Simulation summary

formula	space group	theory	result
Bi3Sn3Sc10	P-62m	r²SCAN	saturation magnetic polarisation J_s 0.12 T; spin polarization at E_F 7 %
MoLi2OF5	Cm	r²SCAN+U	saturation magnetic polarisation J_s 0.12 T